Calculated properties

When FeCo5Pt6 (space group No. 65) ((001) biaxial strain, ε = -1.5%) is calculated with GGA-PBE, the distance from Pt to its farthest first-shell neighbor is 2.722 angstrom and the out-of-plane strain ε⊥ for the (001) orientation is 1.085 %.